Calculated properties

DFT-r2SCAN predicts that CrTa11N12 (space group #5) has a net spin moment of 0.05 μB/atom.
DFT-r2SCAN predicts that a (301)-oriented Li4Ag4In surface (space group #139) has a WF of 3.84 eV.
DFT-r2SCAN gives C_i in epsilon-FeSi-type NiSi a C–host binding energy for a single guest atom of -2.95 eV, a ΔV_rel(C_i) of 12.0 Å^3 and a M_tot(host cell + one C atom) − M_tot(host cell) of 0.00 μ_B.
DFT-r2SCAN predicts that Ir3Sn7 (space group #229) has a H adsorption energy (r2SCAN) of -0.282 eV, a CO adsorption energy (r2SCAN) of -1.85 eV and a r²SCAN adsorption energy difference ΔE_H − ΔE_CO of 1.57 eV.
DFT-r2SCAN gives a (001)-oriented Y2Co2Al surface (space group #71) a surface energy γ of 1.12 J m⁻².
DFT-r2SCAN predicts that a (321)-oriented bixbyite V2O3 surface has a surface energy γ of 1.47 J m⁻².
DFT-r2SCAN predicts that MnPt3 (space group I4/mmm) has an E_f of -0.44 eV atom⁻¹.
DFT-r2SCAN predicts that a neutral Ga vacancy in InGa2N3 (space group Cmc21) (Ga-rich) has a formation energy E_f of 7.56 eV.
DFT-r2SCAN predicts that Cs4Na3CaAu8 (space group #6) has an elastic shear modulus of 10 GPa and an elastic modulus of 26 GPa.
DFT-r2SCAN gives the (100) surface of Fe2BeSi (space group I4/mmm) an O adsorption energy (r2SCAN) of -1.338 eV.
DFT-r2SCAN gives CaLa2Sb2 (space group #127) a volume of 32.6 Å³ per atom.
RPBE gives a (101)-oriented BaRu4Sn6 surface (space group #121) a WF of 3.27 eV.